Computed values

* orthorhombic YOsAl in Pnma, No. 62, spin polarization neglected: r2SCAN formation energy -0.47 eV/atom
* cubic LuIn₃ in Pm-3m, No. 221: r2SCAN formation energy -0.42 eV/atom
* orthorhombic FePd₂Te₂ in Ibam, No. 72, spin polarization neglected: r2SCAN formation energy -0.11 eV/atom
* tetragonal ZnIn₂SiP₄ in I-42m, No. 121: r2SCAN+rVV10 formation energy -0.34 eV/atom
* monoclinic RbYSc₂Se₅ in P2₁/m, No. 11: r2SCAN+rVV10 formation energy -2.00 eV/atom
* trigonal Li₇Mg₃Si₂ in P-3m1, No. 164: HSE06 formation energy -0.14 eV/atom
* rhombohedral BaZn(CO₃)₂ in R-3c, No. 167: r2SCAN formation energy -1.99 eV/atom
* cubic perovskite KMgBr₃: r2SCAN+rVV10 formation energy -1.78 eV/atom
* tetragonal Nb₂VAl in P4₂/mmc, No. 131, spin polarization neglected: r2SCAN formation energy -0.15 eV/atom
* Hf2IrGe in Cmc21: r2SCAN formation energy -0.90 eV/atom
* orthorhombic LaNiGe₂ in Cmcm, No. 63: r2SCAN formation energy -0.81 eV/atom
* EuPdPt in Cmcm: r2SCAN formation energy -0.88 eV/atom